Simulation summary

Task: estimate the r2SCAN+rVV10 result for an unsupported (111) nanosheet comprising 4 cationic layers of orthorhombic Pca21-HfO2 (Ps along c, 1 × (F⁻ adsorbed on the + face, F replacing O on the − face) per cell of area 45 Å²) (remark: not checked against measurements; the k-mesh can miss a band edge).
Answer: electron affinity (from the bulk band edge, polarization's positive face) 2.95 eV and electron affinity (from the bulk band edge, polarization's negative face) 2.36 eV

Task: estimate the one-shot HSE06 on r2SCAN+rVV10 orbitals and geometries result for an unsupported (101) nanosheet comprising 8 cationic layers of orthorhombic Pca21-Hf0.5Zr0.5O2 (1×2 slab, polar along c, layer-by-layer Hf/Zr ordering, each 74 Å² cell carrying 1 added F⁻ on its positive face and 1 F in place of O on its negative face) (remark: not checked against measurements; the k-mesh can miss a band edge).
Answer: electron affinity (from the bulk band edge, polarization's positive face) 2.13 eV and electron affinity (from the bulk band edge, polarization's negative face) 2.68 eV